bare Rh(111), reaction OMe* → H2C=O* + H* (ligand's decomposition on a metal; following MeOH → OMe* + H), 0.99 nm² cell / r²SCAN+rVV10 (remark: not checked against measurements; r2SCAN+rVV10's magnetism here may be an artefact) / net energy change on reaction, ΔE -0.15 eV
CH₂CH₂CO* + O* → CHCH₂CO* + OH* on Ir(100) / r²SCAN+rVV10//rev-vdW-DF2 (remark: not checked against measurements) / energy of reaction with all species adsorbed separately -0.31 eV
otherwise clean Ge(001)-2x1 strained in plane by −1.5%, reaction SiH2Cl* → SiHCl* + H* (decomposition of an adsorbed fragment; the group's H moves to a surface Ge atom that is three or more bonds from its site, and its Si atom bonds to a surface Ge atom that is two bonds from its site) at the two atoms of one dimer (Ge-SiH2Cl and Ge-Cl), surface supercell of 2.48 nm² / r²SCAN+rVV10 (remark: not checked against measurements; the reference surface relaxed to a lower form; the surface rearranged as it relaxed) / energy of reaction to the product, lowest-energy site found -0.26 eV
surface reaction ZrHCl₃* → ZrCl₃* + H* on aluminum-terminated D023-ZrAl₃(110) / r²SCAN+rVV10//rev-vdW-DF2 (remark: this method puts whole depositions too far uphill) / energy of reaction with all species adsorbed separately 0.60 eV
reaction HCHO* → CH₂* + O* on Ru(0001) precovered with 1.3 hfac per nm², 1.59 nm² cell, hfac: hexafluoroacetylacetonate / RPBE//rev-vdW-DF2 (remark: not checked against measurements) / energy of reaction with all species adsorbed separately -1.16 eV
AlH(CH₃)₂* → Al(CH₃)₂* + H*, Al/Ni-terminated NiAl(110), 1.2 iPr-dad nm⁻² precoverage, 1.64 nm² cell, iPr-dad: 1,4-diisopropyl-1,4-diazabutadiene / rev-vdW-DF2 (remark: this method puts whole depositions too far uphill) / energy of reaction with all species adsorbed separately -0.15 eV
2×2 Al adatom structure of clean AlN(000-1), reaction Si2H6(g) → SiH3* + SiH3* (dissociative adsorption; SiH3 goes to the N rest atom and SiH3 to the Al adatom) at an adatom and the nearest rest atom (bare Al and bare N), surface supercell of 1.00 nm² / rev-vdW-DF2//r²SCAN+rVV10 (remark: not checked against measurements) / reaction energy with the separated reactants as the zero of energy, to the product -3.03 eV
dissociation of adsorbed SiFI₃ into adsorbed SiFI₂ and I on Si/Ti-terminated C54 TiSi₂(131) (a < b < c setting) / rev-vdW-DF2 (remark: not checked against measurements; an adsorbate has partly split; close to its periodic image, so may depend on the cell's size) / energy of reaction with all species adsorbed separately -1.40 eV
bare Co(0001), reaction WF4* → WF3* + F* (further dissociation; following WF6 → WF5* + F* and then WF5* → WF4* + F*; the grafted W is bonded to five Co of the surface), 0.84 nm² cell / rev-vdW-DF2//r²SCAN+rVV10 (remark: not checked against measurements) / net energy change on reaction, ΔE 1.04 eV / energy of reaction to the product, lowest-energy site found 0.86 eV
decomposition of surface-bound CO to atomic C and O on the aluminum-terminated (10-11) facet of Ni₂Al₃ / optB88-vdW//rev-vdW-DF2 (remark: not checked against measurements) / energy of reaction with all species adsorbed separately -2.54 eV
the reaction Al(N(CH3)2)* → Al* + N(CH3)2* on Al/Cu-terminated θ-CuAl2(101) / RPBE//rev-vdW-DF2 (remark: this method puts whole depositions too far uphill) / energy of reaction with all species adsorbed separately 0.00 eV
decomposition of chemisorbed or physisorbed SiClF to surface-bound SiCl and F on Co/Si-terminated CoSi₂(110) / rev-vdW-DF2 (remark: not checked against measurements) / energy of reaction with all species adsorbed separately -0.24 eV
hydroxylated α-cristobalite SiO₂(101) (single silanols, 4.9 OH/nm²), reaction O-Ta(NMe2)4* + OH → O-Ta(NMe2)3(NMeCH2)* + H2O (hydrogen abstraction by a radical; following O-H* + Ta(NMe2)5 → O-Ta(NMe2)4* + HNMe2; the grafted Ta is bonded to one O of the surface), simulation cell of area 1.63 nm² / HSE06-D3(BJ)//r²SCAN+rVV10 (remark: not checked against measurements) / reaction energy from separated reactants to separated products -1.39 eV / reaction energy ΔE from non-interacting reactants to adsorbed products, desorption not included -1.61 eV / energy of desorption of the volatile reaction product 0.23 eV
H-terminated Si(100)-(2×1) (one H per dimer atom), etch step (*Si)2(*SiH)SiH + H(g) → (*Si)2SiH2 + *SiH (H• breaking the Si-Si dimer bond; doped with P; P in place of a subsurface Si, two bonds from the site), in-plane cell area of 1.18 nm² / HSE06-D3(BJ)//r²SCAN+rVV10 (remark: not checked against measurements; a state is metallic, and so sensitive to the k-mesh; for very heavy doping, and the dopant's effect is uncertain by about 0.1 eV; its electronic state is in doubt) / product energy minus the sum of the isolated reactant energies -1.83 eV
(110)-oriented GaP with a clean surface, etch step ClF3(g) → Cl (on 1 P) + F (on 1 Ga and 1 P) + 2 F (each on 1 Ga), with the surface's Ga-P parted (ClF3 breaking its Cl-F bond), cell area 1.25 nm² / RPBE//r²SCAN+rVV10 (remark: not checked against measurements) / reaction energy with the separated reactants as the zero of energy -6.77 eV
non-crystalline Al₃O₃N, reaction Al-O + HCl → Al-Cl + H-O of one molecule with one Al-O bond, for a single 1.95 Å bond selected for its low transition-state energy, attacked Al coordinated by 4 O and 1 N, leaving O by 3 Al at 109° and 138° to that bond / r²SCAN on r²SCAN+rVV10 geometries (remark: the same calculation in r2SCAN+rVV10 missed its lab check on reaction energies; a learned potential made the glass; other bonds change too; the search is unsure in glasses with a metal; the molecule falls apart with no barrier) / reaction energy relative to the gas-phase molecule and the pristine glass (negative = exothermic) 1.03 eV
the reaction AlH(acac)* → Al(acac)* + H* on Al/Cu-terminated η2-CuAl(001) (axes b < c < a), acac: acetylacetonate / RPBE//rev-vdW-DF2 (remark: this method puts whole depositions too far uphill) / energy of reaction with all species adsorbed separately 0.61 eV